Na-Ba-Bi compound Na4Ba3Bi4 (space group #71) / r2SCAN+rVV10 / atomic volume: 34 Å³ per atom
NaMgCoF5 (sodium magnesium cobalt fluoride) (space group #8) / DFT-PBE / atomic volume: 14 Å³ per atom